Simulation summary

Formula & Symmetry & System & Theory & Remark & Result \\
\hline
CuMoO4 & Cmcm & neutral O interstitial, 36-atom cell & AK13 & - & computed widest gap near the Fermi level 1.181 eV; computed gap between filled and empty levels 0.578 eV \\
Li₄ScIn₃Te₈ (lithium scandium indium telluride) & C2/m & - & PET-OMAD-S (machine-learned potential) & - & volume 26.1 Å³ per atom \\
Ba₇PbSi₄O₁₆ & Pm & - & r²SCAN & - & density 5.777 g/cm³; mean distance to the nearest neighbour 1.918 Å; lattice constant a 7.496 Å; lattice constant b 5.783 Å; lattice constant c 10.19 Å; β of the conventional cell 90.23 ° \\
(110)-oriented intermetallic MgSnBi₂ surface & I-42d & 14.2 Å film & r²SCAN & - & mean distance to the nearest neighbour 2.881 Å; distance between the film's outermost nuclei 12.87 Å; shortest distance between two atoms 2.809 Å \\
SrCaO₆ (strontium calcium oxide) & C2 & - & PBEsol & - & energy of mixing from SrO3 and CaO3 in the Aea2 structure -0.262 meV/atom \\
Sc₄Si₂TeSe & P2/m & - & M06-SX & - & computed band gap 0.00 eV \\
LiLa₂FeO₆ (lithium lanthanum iron oxide) & R-3 & Lu_La center, 1 in 8 & PBEsol & not the ground state & net spin moment of the cell 12 μB; largest spin moment on one atom 2.222 μB \\
(100)-oriented intermetallic ZrIn₃ surface & I4/mmm & 8.4 Å film & HSE06 & - & work function 4.16 eV \\